Computed values

At the r²SCAN level, Pb2SnTiO6 (space group P4mm) shows an average electron effective mass of 0.46 m_0.